DFT results

formula	space group	system	method	result
trigonal Ta3TeI4Br3	P3m1	no spin	HSE06+D3	atomic volume 28 Å3/atom
RuTaO4	I41md	(110) surface	r²SCAN	E_surf 1.5 J/m²
orthorhombic BaPdGe2	Cmcm	-	r2SCAN+rVV10	rigidity modulus 31 GPa; E 82 GPa
tetragonal CaLa2S4 (calcium lanthanum sulfide)	I-42d	-	r²SCAN	bulk modulus B0 67 GPa